Simulation summary

| Formula | Case | Theory | Remark | Mean length of the stretching bonds [Å] |
|---|---|---|---|---|
| hydroxylated α-cristobalite SiO2(101) (single silanols, 4.9 OH/nm²) | band of the symmetric N-C stretch of CH3 bonded to N (mixed with the rock of CH3 bonded to N; one mode per cell) at the reacting site after the step O-H* + SiMe2(NMe2)2 → O-SiMe2(NMe2)* + HNMe2, A_cell = 1.6 nm² | PBEsol | the product may have lower forms | 1.468 |
| otherwise clean Si(001)-2×1 | band of the antisymmetric Si-H stretch of SiH2 bonded to two Si (one mode per cell) at the reacting site before the step SiH2* → Si* + H2(g) (bridging the two atoms of one dimer (Si and Si)), 2.4 nm² cell | rev-vdW-DF2 | - | 1.495 |